Crystal & Symmetry & System & Method & DOS within ~0.4 eV of EF [states/eV per atom] \\
\hline
zirconium tantalum hafnium nitride ZrTa₂HfN₂ & P4mm, tetragonal & neutral native hafnium interstitial (Hfᵢ), calculated in a cell of 24 atoms & DFT (PBE) & 0.602 \\
lanthanum palladium germanide LaPd₂Ge₂ & I4/mmm, tetragonal & zirconium on the lanthanum site (Zr_La), 1 out of 5 & r2SCAN meta-GGA & 0.502 \\
tungsten molybdenum aluminum nitride WMo₂AlN₄ & P1, triclinic & carbon on the nitrogen site (C_N) (next to 1 Mo and 2 W), 1 out of 12 & DFT (PBE) & 0.418 \\
titanium indium aluminum nitride Ti₄InAlN₂ & P6̄m2, hexagonal & neutral native aluminum interstitial (Alᵢ), calculated in a cell of 32 atoms & DFT-LDA & 0.516 \\